DFT results

MoW2S3Te3, two-dimensional crystal; PET-OMAD-S (machine-learned potential) (remark: doubtful: the cell and its end members may not have kept one structure); mixing enthalpy ΔH_mix with respect to MoSTe and WSTe in the same 2D structure -2.145 meV per atom